{"compound": "hexagonal Ru2B3 (ruthenium boride)", "space_group": "P63/mmc, hexagonal", "system": "crystal structure from r2SCAN", "method": "r2SCAN with spin–orbit coupling", "ballistic conductance per area (across the (0001) plane) [×10¹⁵ S/m²]": 0.338, "ballistic conductance per area (across the (10-10) plane) [×10¹⁵ S/m²]": 0.506, "ballistic conductance per area (across the (11-20) plane) [×10¹⁵ S/m²]": 0.537, "ballistic conductance per area (across the (10-11) plane) [×10¹⁵ S/m²]": 0.517}
{"compound": "low-density amorphous InGaZnO4 (5.24 g/cm³)", "system": "Ga atom (bonded to 4 O; 3.11 Å from the defect) at an O vacancy (charge 0; the missing O was bonded to 1 In and 2 Zn; nearest metals In at 1.7 Å, Zn at 1.7 Å, Zn at 2.9 Å, Ga at 3.1 Å and Ga at 3.3 Å)", "method": "r2SCAN meta-GGA", "remark": "not checked against measurements; a learned potential made the glass; with the core hole its sign may differ", "initial-state Ga 1s binding-energy shift (relative to its element's mean in the defect-free film) [eV]": 0.32, "initial-state Ga 1s binding-energy shift (relative to the same atom without the defect) [eV]": 0.22}
{"compound": "zincblende Ge0.5Si0.5", "system": "point defect Au_{Ge}, ordered cell, defect charge -1, scattering by free carriers not included", "method": "HSE06 (partly with r2SCAN force constants) + T-matrix and Boltzmann transport", "remark": "the same calculation in r2SCAN missed its lab check on dopants that give free carriers; rough, as its electronic state depends on the k-points; the real, disordered material conducts heat much less well; the force constants are rough", "lattice thermal conductivity at 300 K (1e17 defects/cm³) [W/(m K)]": 129, "lattice thermal conductivity at 300 K (1e18 defects/cm³) [W/(m K)]": 109, "lattice thermal conductivity at 300 K (1e19 defects/cm³) [W/(m K)]": 69.8, "lattice thermal conductivity at 300 K (1e20 defects/cm³) [W/(m K)]": 28.5}
{"compound": "proton bound to O at the 180° domain wall on (11-20) in R3c LiNbO3", "system": "Y-wall geometry, charge state +1, defect at (0.875, 0.25, 0.625) in the paraelectric parent's rhombohedral setting, one defect per 82 Å² of wall area", "method": "r2SCAN+rVV10", "remark": "not checked against measurements", "barrier for the same area of wall without the defect [eV]": 0.212}
{"compound": "180° domain boundary on (11-20) in wurtzite AlN", "system": "armchair IDB, ε_11 = ε_22 = +5% (3 = polar axis)", "method": "r2SCAN+rVV10", "mean bond length of Al (inside a domain) [Å]": 1.936, "mean bond length of Al (at the wall) [Å]": 1.934, "mean bond length of Al (at the moving wall's transition state) [Å]": 1.947}
{"compound": "monoclinic ZrO2 (P21/c) alloyed with Ti at 6.25% of the metal sites", "system": "-1% biaxial strain relative to the polar phase's (111) plane, lowest-energy orientation for this phase, one Zr30Ti2O64 SQS cell", "method": "r2SCAN+rVV10", "remark": "the monoclinic phase is strongly distorted", "volume per cation site [Å³]": 34.93, "mean in-plane stress (positive if tensile) [GPa]": -0.1}
{"compound": "polar orthorhombic (Pca21) HfO2 with La on 3.12% of the cation sites, Gd on 3.12% of the cation sites and compensating vacancies on 1.56% of the O sites", "system": "stress-free, one quasi-random Hf30LaGdO63 cell", "method": "DFT (PBEsol)", "remark": "not checked against measurements", "Hill bulk modulus [GPa]": 205, "Hill shear modulus [GPa]": 104}
{"compound": "CHC adsorbed on Cu(111)", "system": "surface cell area 0.9 nm²", "method": "optB88-vdW//rev-vdW-DF2", "mean formation energy per adsorbate (13.3 per nm², against CH4(g) and H2(g)) [eV]": 4.91}
{"compound": "an isolated pair of neutral P and Cu atoms", "system": "lowest electronic state found, relative to the separate atoms", "method": "scalar-relativistic ωB97M-V", "remark": "not checked against measurements", "interaction energy (0.5 Å apart) [eV]": 838.5, "interaction energy (0.6 Å apart) [eV]": 486.0, "interaction energy (0.7 Å apart) [eV]": 275.4, "interaction energy (0.8 Å apart) [eV]": 156.4, "interaction energy (0.9 Å apart) [eV]": 92.12, "interaction energy (1 Å apart) [eV]": 56.27}
{"compound": "clean MgO(100) slab", "system": "surface Mg atom (bonded to 5 O, and to Cl of the adsorbate; 0.1 Å above the adsorbate-free surface's top heavy atom) beside intact adsorbed MoO2Cl2, adsorbate coverage of 0.71 per nm²", "method": "HSE06 ΔSCF on r2SCAN+rVV10 geometries", "remark": "its lab check passed, but had no case like this; its calibration, in a metal, may not carry over; a bond of the surface opens", "core-level Mg 2p3/2 binding energy (from the vacuum level of the adsorbate-free surface, calibrated to one measured line) [eV]": 53.89}
{"compound": "CH3CHCH3 adsorbed on Co/Si-terminated CoSi(100)", "method": "RPBE//rev-vdW-DF2", "remark": "the same calculation in rev-vdW-DF2 missed its lab check", "formation energy (against CH4(g) and H2(g)) [eV]": 2.38}
{"compound": "clean Ru(0001) surface", "system": "reaction [C4H11O3P]* + Ru(dmbd)(CO)3 → [C4H11O3P]Ru(dmbd)(CO)2* + CO (Ru(dmbd)(CO)3 = tricarbonyl(2,3-dimethylbutadiene)ruthenium) at a full inhibitor layer of butylphosphonic acid (bound by BuPO3H2 → PC4H10O3* + ½ H2; 5.7 per nm²), 1.57 nm² slab cell, gas phase at 10 Pa", "method": "transition-state theory on optB88-vdW//r2SCAN+rVV10", "remark": "not checked against measurements; from a constrained structure, not a true saddle; the final products' energy is unknown; the reference layer relaxed to a lower form; with estimated vibrations", "log10 of the net rate per site in s⁻¹, ignoring competing reactions (150 °C)": -78.8, "log10 of the net rate per site in s⁻¹, ignoring competing reactions (250 °C)": -64.3, "log10 of the net rate per site in s⁻¹, ignoring competing reactions (350 °C)": -54.4}
{"compound": "gas-phase DEA reaction InHCl2 + e⁻ → InCl2 + H⁻", "method": "PBE0-D3(BJ)//ωB97X-D3(BJ)", "remark": "not checked against measurements", "thermochemical threshold energy at 0 K [eV]": 2.13}
{"compound": "HfO2(001) (monoclinic, clean surface)", "system": "ordered monolayer of the amine C6H7N (R-NH2 → RNH2*, R = phenyl)", "method": "BEEF-vdW on rev-vdW-DF2 geometries", "remark": "not checked against measurements; a small difference, which magnifies errors; at one density or more, includes a rearrangement of the surface", "reaction energy per added molecule (on going from 2.53 to 3.79 per nm², negative if favourable) [eV]": -1.0}
{"compound": "bcc vanadium", "method": "PBEsol + Boltzmann transport", "remark": "the phonons aren't converged; the mean free path is too short for Boltzmann transport to be reliable", "phonon-limited resistivity at 295 K [μΩ cm]": 23.0, "phonon-limited resistivity at 373 K [μΩ cm]": 29.5, "phonon-limited resistivity at 673 K [μΩ cm]": 52.5}
{"compound": "AlH2(CH2CHCH2) on Al/Ni-terminated NiAl(110)", "method": "detailed balance with unit sticking on rev-vdW-DF2", "remark": "this method missed its lab check on binding energies", "log10 of the desorption rate constant in s⁻¹ (200 °C)": -4.1, "log10 of the desorption rate constant in s⁻¹ (300 °C)": -0.4, "log10 of the desorption rate constant in s⁻¹ (400 °C)": 2.3}
{"compound": "CH4 on clean C54-TiSi2(001)", "system": "associative (non-dissociative) adsorption at 0.64 nm⁻²", "method": "rev-vdW-DF2", "remark": "not checked against measurements; the thin slab distorts; the surface is metastable, as it has a lower form", "adsorption energy (negative if bound) [eV]": -0.28}
{"compound": "a-InGaZnO (In:Ga:Zn = 3:1:1)", "system": "Zn atom (bonded to 4 O; 2.74 Å from the defect) at an O vacancy holding one H (charge +1; as H on metal; the missing O was bonded to 1 In and 3 Zn; nearest metals In at 2.0 Å, Zn at 2.1 Å, Zn at 2.2 Å, Zn at 2.7 Å and Zn at 3.2 Å)", "method": "LAK on r2SCAN geometries", "remark": "such values missed their lab check; a learned potential made the glass", "quadrupole coupling C_Q of ⁶⁷Zn [MHz]": 26.6}
{"compound": "β-Si3N4(0001) with 6.0 NH2 and 6.0 NH per nm²", "system": "band of the C-H stretch of CH3 bonded to N (the 2nd highest in wavenumber of 4 such; one mode per cell) at the reacting site after the step N-H* + Hf(NEtMe)4 → N-Hf(NEtMe)3* + HNEtMe, 1.5 nm² cell", "method": "DFT (PBEsol)", "remark": "the product may have lower forms", "mean length of the stretching bonds [Å]": 1.105}
{"compound": "a-InGaZnO (In:Ga:Zn = 1:3:2)", "system": "H atom (neighbours Zn at 1.68 Å (which has 3 O), Ga at 1.73 Å (3 O); nearest O at 2.58 and 2.83 Å) at an O vacancy holding one H (charge 0; as H on metal; the missing O was bonded to 2 Ga and 1 Zn; nearest metals Ga at 1.6 Å, Ga at 1.9 Å, Zn at 2.2 Å, Ga at 3.2 Å and Ga at 3.3 Å)", "method": "LAK on r2SCAN geometries", "remark": "not checked against measurements; a learned potential made the glass; this form is never the stable one in HSE06", "isotropic ¹H hyperfine coupling [MHz]": 223, "principal ¹H hyperfine value (smallest in size) [MHz]": 218, "principal ¹H hyperfine value (middle in size) [MHz]": 219, "principal ¹H hyperfine value (largest in size) [MHz]": 233}
{"compound": "gaseous Al(OSiH3)", "system": "name: (siloxo)aluminium", "method": "r2SCAN-D4//ωB97X-D3(BJ)", "remark": "not checked against measurements", "vertical ionization energy [eV]": 8.86, "adiabatic ionization energy [eV]": 8.67}
{"compound": "La-Nb co-doped m-ZrO2 (P21/c), 12.5 cat% La and 12.5 cat% Nb", "system": "σ = 0, single SQS configuration, Zr24La4Nb4O64", "method": "DFT-LDA", "mean static permittivity (at fixed strain)": 22.7, "lowest principal static permittivity (at fixed strain)": 17.9, "middle principal static permittivity (at fixed strain)": 23.8, "highest principal static permittivity (at fixed strain)": 26.5}
{"compound": "clean Mo(110) surface", "system": "tetrakis(dimethylamido)hafnium adsorbed on a full inhibitor layer of aniline (bound by aniline → C6H6N* + ½ H2; 2.6 per nm²), 1.54 nm² supercell", "method": "r2SCAN+rVV10", "shortest distance from the molecule's H to an inhibitor's H [Å]": 2.06, "height of the precursor's Hf above the undisturbed layer's top heavy atom [Å]": 4.0, "net Bader charge of the adsorbed molecule [e]": 0.00}
{"compound": "a-WO3 with 4.1 OH/nm² (W native oxide model)", "system": "reaction C4H9S* + H2O → BuSH + OH* at a full inhibitor layer of butanethiol (bound by BuSH + OH* → C4H9S* + H2O; 4.1 per nm²), 1.46 nm² slab cell, gas phase at 10 Pa", "method": "transition-state theory on r2SCAN+rVV10", "remark": "this method missed its lab check on layers' densities and losses; an approximate top, which may be no true saddle; one patch of a glass that a learned potential made; with estimated vibrations", "Arrhenius activation energy of the reaction from the adsorbed state (250 °C) [eV]": 1.52, "log10 of the prefactor of the reaction from the adsorbed state in s⁻¹ (250 °C)": 13.6, "log10 of the rate constant of the reaction from the adsorbed state in s⁻¹ (250 °C)": -1.1, "log10 of the reverse rate constant in s⁻¹ (250 °C)": -2.9, "log10 of the reaction probability per collision (250 °C)": -11.8}
{"compound": "hydroxylated monoclinic ZrO2 (-111) facet with 4.5 μ-OH groups per nm²", "system": "surface Zr atom (bonded to 6 O; 1.4 Å below the adsorbate-free surface's top heavy atom) beside the adsorbed product of the step O-H* + O-Hf(C5H5)(NMe2)2* → (O)2Hf(C5H5)(NMe2)* + HNMe2 (earlier: HfCp(NMe2)3 binds at O-H and loses NMe2 as HNMe2), adsorbate coverage of 0.75 per nm²", "method": "r2SCAN ΔSCF on r2SCAN+rVV10 geometries", "remark": "its lab check passed, but had no case like this; the product may have lower forms; less sure for a transition metal in a compound", "core-level Zr 3d5/2 binding-energy shift (relative to the substrate's own line) [eV]": 0.30, "initial-state part of the Zr 3d5/2 shift (relative to the substrate's own line) [eV]": 0.23, "final-state (screening) part of the Zr 3d5/2 shift (relative to the substrate's own line) [eV]": 0.07}
{"compound": "neutral Ge–Sn bond hydrolysis in Ge(OH)3–SnH3 (GeSn cluster model) in water", "system": "model with 3 extra explicit waters, reacting associatively in pure water", "method": "ωB97M-V/SMD//B3LYP-D4", "remark": "this method missed its lab check", "electronic energy of the reactant complex relative to the separated reactants [kJ/mol]": -35.7, "electronic energy of the first transition state relative to the separated reactants (Ge-O forms and 2 H transfers) [kJ/mol]": 36.9, "electronic energy of the first intermediate relative to the separated reactants (adduct) [kJ/mol]": 32.4, "electronic energy of the second transition state relative to the separated reactants (Ge-Sn breaks) [kJ/mol]": 78.2, "electronic energy of the second intermediate relative to the separated reactants (with the bond broken and a new group on the center) [kJ/mol]": 67.0, "electronic energy of the third transition state relative to the separated reactants (H transfer) [kJ/mol]": 100.0}
{"compound": "SiGe (F-43m) with Sb on 6.25% of the Ge sites (1.5×10²¹ cm⁻³)", "system": "ordered alloy, periodic array of neutral dopants, at the undoped r2SCAN lattice, no spin-orbit coupling", "method": "LAK on r2SCAN geometries", "remark": "not checked against measurements", "Fermi level above the conduction band edge (undoped host with as many electrons in rigid bands) [eV]": 0.348, "density of states at the Fermi level (undoped host with as many electrons in rigid bands) [per eV per cm³]": 7e+21}
{"compound": "stepped Si(001)-(2×1) with rebonded SB steps, H-terminated except at the reaction site", "system": "reaction C2H2(g) → C2H2* (addition to dangling bonds; one C atom bonds to each site) at the two atoms of the upper terrace's last dimer (bare Si and bare Si), 4.73 nm² surface cell", "method": "rev-vdW-DF2//r2SCAN+rVV10", "remark": "not checked against measurements", "reaction energy (from the separated reactants to the product) [eV]": -2.88}
{"compound": "a 3-layer stack of InSe in AbbA CaaC AccA stacking", "system": "sites lettered from the bottom, anions in capitals", "method": "HSE06 on r2SCAN+rVV10 geometries", "remark": "not checked against measurements", "share of the conduction band minimum on layer 2 from the bottom [%]": 40, "share of the conduction band minimum on layer 3 from the bottom [%]": 29}
{"compound": "antipolar orthorhombic (Pbca) Hf0.5Zr0.5O2 with Sc on 18.8% of the cation sites and compensating vacancies on 4.69% of the O sites", "system": "stress-free, one quasi-random Hf13Zr13Sc6O61 cell", "method": "HSE06 on r2SCAN+rVV10 geometries", "remark": "not checked against measurements; the polar phase is strongly distorted; a more distorted form of the stress-free polar phase is lower", "energy relative to the polar Pca21 phase [meV per formula unit]": -6.3}
{"compound": "amorphous SiO2 with 4.1 F per nm²", "system": "etch step (*O)2SiF2 + HF(g) + HF(g) → (*O)SiF3 + *OH + HF(g) (HF breaking the Si-O back bond, with a second HF as the proton's relay), at the Si that starts bonded to F at 1.56, F at 1.58, O at 1.60 and O at 1.61 Å, whose 1.61 Å bond breaks, 1.45 nm² cell", "method": "HSE06-D3(BJ)//r2SCAN+rVV10 with a ωB97M-V cluster correction", "remark": "not checked against measurements; a lower adsorbed state, with the proton already passed, may exist; one patch of a glass that a learned potential made; one site of one small amorphous model; the surface is metastable, as it has a lower form", "co-adsorption energy of both molecules before reaction (negative if bound) [eV]": -0.63}
{"compound": "NiI2 adsorbed on δ-Ni2Si(100) (b < a < c setting) with Ni termination", "method": "detailed balance with unit sticking on optB88-vdW//rev-vdW-DF2", "remark": "the same calculation in rev-vdW-DF2 missed its lab check on binding energies; some starts fell apart, so it may be short-lived", "log10 of the desorption rate constant in s⁻¹ (200 °C)": -29.8, "log10 of the desorption rate constant in s⁻¹ (300 °C)": -21.6, "log10 of the desorption rate constant in s⁻¹ (400 °C)": -15.8}